{"compound": "L11 PtCu", "space_group": "R-3m", "method": "vdW-DF-cx", "DOS near EF (about ±0.2 eV) [states/eV per atom]": 0.420, "mean Fermi speed [10⁵ m/s]": 7.491}
{"compound": "rhombohedral AlPt", "space_group": "R-3m", "method": "DFT (PBEsol)", "DOS near EF (about ±0.2 eV) [states/eV per atom]": 0.269, "mean Fermi speed [10⁵ m/s]": 9.693}